Calculated properties

Within r2SCAN+rVV10 on rescaled PBEsol geometries, a (223)-oriented titanium nitride surface in Fm-3m (unreconstructed, vicinal to Ti-ended (111), second lowest-energy edge termination in PBEsol at midway chemical potentials, whose least coordinated atom is Ti with 3 neighbours, with 0.33 more N atoms per period than the crystal and its terraces would have) (remark: not checked against measurements; run without spin, though a magnetic state lies lower) is found to have an electron work function of 4.37 eV. Measurements on TiN (Fm-3m) find a work function of 4.7 eV.